{"formula": "MoO3Y", "sg": "No. 62", "case": "transition: Néel", "xc": "r2SCAN+U fit to orders", "mean-field Néel temperature T_N from energy mapping [K]": 241, "Weiss temperature θ from a fit to spin-configuration energies [K]": -250, "width of the magnon spectrum from mapping the energies of magnetic orders onto a spin model [meV]": 42, "spin-wave velocity vsw from exchange constants fitted to different magnetic orders [km/s]": 16.9}